barium monoferrite (BaFe2S4), +2% strain applied along the [100] axis by CHGNet 0.3.0 (machine-learned potential) -> energy relative to the unstrained cell 0.117 meV/atom, uniaxial stress, positive in tension 0.098 GPa
InH2F (#123), -0.75% strain applied along the [001] axis by PET-OMat-S (machine-learned potential) -> energy relative to the unstrained cell 0.577 meV/atom, uniaxial stress, positive in tension -1.630 GPa
SnSiO4 (#3), -4.5% strain applied along the [010] axis by PET-OMAD-S+D3(BJ) (machine-learned potential) -> energy relative to the unstrained cell 1.833 meV/atom, uniaxial stress, positive in tension -0.868 GPa
W3MoSe4Te4 (#25), -2% strain applied along the [001] axis by PET-OMat-S+D3(BJ) (machine-learned potential) -> energy relative to the unstrained cell 3.611 meV/atom, uniaxial stress, positive in tension -2.659 GPa
AlN (#225), [001]–[110] shear strain: +1.2% by MEAM (force field) -> energy relative to the unstrained cell 1.042 meV/atom, shear stress 3.253 GPa
WMoS2Se2, sheet, +0.8% uniaxial strain along a shortest lattice vector by PET-MAD-S 1.6+D3(BJ) (machine-learned potential) -> energy relative to the unstrained cell 0.778 meV/atom, uniaxial stress, positive in tension 0.985 N/m
GeSi15 (#156), [0001]–[11-20] shear strain: +3.6% by DFT (PBEsol) -> energy relative to the unstrained cell 3.812 meV/atom, shear stress 1.678 GPa
Pb2Sn2TeSSe2 (P4/mmm), +1.5% biaxial strain in the (100) plane by r²SCAN+rVV10 -> energy relative to the unstrained cell 3.725 meV/atom, mean in-plane stress, positive in tension 1.329 GPa
MnVO4 (#14), +0.8% (010) biaxial strain by MACE-MPA-0 (machine-learned potential) -> energy relative to the unstrained cell 0.942 meV/atom, mean in-plane stress, positive in tension 1.821 GPa
HfTiO4 (P-421m), -2.4% biaxial strain in the (110) plane, other dimensions held by PET-OMat-S+D3(BJ) (machine-learned potential) -> energy relative to the unstrained cell 26.72 meV/atom, mean in-plane stress, positive in tension -16.52 GPa
Al2TeSe, sheet, +1% biaxial strain in its plane by DFT (PBEsol) -> energy relative to the unstrained cell 1.542 meV/atom, mean in-plane stress, positive in tension 0.791 N/m
BiGe2SbS5, ultrathin sheet, under an in-plane biaxial strain of +2.25% by DFT (PBEsol) -> energy relative to the unstrained cell 7.664 meV/atom, mean in-plane stress, positive in tension 3.712 N/m
Sr3Ni2O5 (#71), +2.4% (100) biaxial strain by rigid-ion Morse (force field) (remark: doubtful: it relaxed to a cell whose proportions differ from the given one's by over 8%) -> energy relative to the unstrained cell 14.15 meV/atom, mean in-plane stress, positive in tension 6.142 GPa
tetragonal MgF2, -2.4% (001) biaxial strain by PET-OMAD-S+D3(BJ) (machine-learned potential) -> energy relative to the unstrained cell 7.769 meV/atom, mean in-plane stress, positive in tension -4.941 GPa
TiNiSi2 (Pmn21), +0.8% biaxial strain in the (001) plane by CHGNet 0.3.0 (machine-learned potential) -> energy relative to the unstrained cell 0.740 meV/atom, mean in-plane stress, positive in tension 0.969 GPa
Na2SnWO6 (#148), -1.5% (0001) biaxial strain by PET-OMAD-S (machine-learned potential) -> energy relative to the unstrained cell 4.591 meV/atom, mean in-plane stress, positive in tension -4.275 GPa
corundum V2O3 (#167), [0001]–[1-100] shear strain: +4.5% by CHGNet 0.3.0 (machine-learned potential) (remark: doubtful: it relaxed to a cell whose proportions differ from the given one's by over 8%) -> energy relative to the unstrained cell 1.408 meV/atom, shear stress 1.006 GPa
LaPt3B (#191), biaxially strained by +1.6% in the (0001) plane, cell otherwise fixed by MACE-MPA-0 (machine-learned potential) -> energy relative to the unstrained cell 9.782 meV/atom, mean in-plane stress, positive in tension 5.394 GPa
PbSnTe2 (#51), +0.5% (001) biaxial strain by DFT (PBEsol) -> energy relative to the unstrained cell 0.248 meV/atom, mean in-plane stress, positive in tension 0.283 GPa
In2BAlN4 (#82), -2% (001) biaxial strain by DFT (PBEsol) -> energy relative to the unstrained cell 7.468 meV/atom, mean in-plane stress, positive in tension -5.436 GPa
FePt3 (P4/mmm), +1.6% uniaxial strain along [001], other dimensions held by SevenNet-0 (machine-learned potential) -> energy relative to the unstrained cell 3.500 meV/atom, uniaxial stress, positive in tension 4.742 GPa
Sr2ZrTiO6 (#225), -2% (111) biaxial strain by rigid-ion Morse (force field) -> energy relative to the unstrained cell 11.16 meV/atom, mean in-plane stress, positive in tension -6.972 GPa
MgCd2Zn3Se6 (#157), +1.2% strain applied along the [1-100] axis by PBE+U (remark: doubtful: it includes the strain energy of another functional's geometry) -> energy relative to the unstrained cell -1.899 meV/atom
TaNb5As2P4 (#44), -0.5% strain applied along the [001] axis by SevenNet-0 (machine-learned potential) -> energy relative to the unstrained cell 0.175 meV/atom, uniaxial stress, positive in tension -0.683 GPa
MgZn4O5 (#156), +3% strain applied along the [1-100] axis by rigid-ion Morse (force field) -> energy relative to the unstrained cell 3.245 meV/atom, uniaxial stress, positive in tension 3.009 GPa
CdZnTe2 (P-4m2), +1.2% biaxial strain in the (110) plane by bond-order (force field) -> energy relative to the unstrained cell 1.868 meV/atom, mean in-plane stress, positive in tension 0.804 GPa
Cd6SSe5 (#156), [0001]–[11-20] shear strain: +3.38% by PBE+D4 -> energy relative to the unstrained cell 1.175 meV/atom, shear stress 0.389 GPa
TaVO5 (#31), +1.6% (010) biaxial strain by PET-OMAD-S+D3(BJ) (machine-learned potential) -> energy relative to the unstrained cell 6.366 meV/atom, mean in-plane stress, positive in tension 4.895 GPa
Ba2TiSnO6 (P4/mmm), -3% biaxial strain in the (001) plane, other dimensions held by DFT (PBE) -> energy relative to the unstrained cell 31.65 meV/atom, mean in-plane stress, positive in tension -13.05 GPa
Sc3InAlN5 (#160), biaxially strained by +3.6% in the (0001) plane, cell otherwise fixed by PET-OMat-S (machine-learned potential) -> energy relative to the unstrained cell 41.69 meV/atom, mean in-plane stress, positive in tension 15.31 GPa
antiperovskite Cr3GaN (Pm-3m), -1.5% uniaxial strain along [111] by PET-OMAD-S (machine-learned potential) -> energy relative to the unstrained cell 1.934 meV/atom, uniaxial stress, positive in tension -3.789 GPa
TaNbCr4 (#216), biaxially strained by +2% in the (001) plane, cell otherwise fixed by SevenNet-l3i5 (machine-learned potential) -> energy relative to the unstrained cell 15.91 meV/atom, mean in-plane stress, positive in tension 8.722 GPa